First-principles data

We ran HSE06 on CuAlCl<sub>4</sub> (space group I-4) and found that its lowest q = 0 optical phonon frequency ν<sub>opt</sub> (minus sign if imaginary) is 47.86 cm⁻¹. When rock-salt HfN (shear strain of +3.6% between the [001] and [110] directions) is calculated with vdW-DF3-opt2, the lowest q = 0 optical phonon frequency ν<sub>opt</sub> (minus sign if imaginary) is 492.2 cm⁻¹.